First-principles data

When the (11-20) LuCuSi surface (P6_3/mmc) (8.1 Å film) is calculated with HSE06 hybrid DFT, the calculated electronic band gap is 0.0 eV.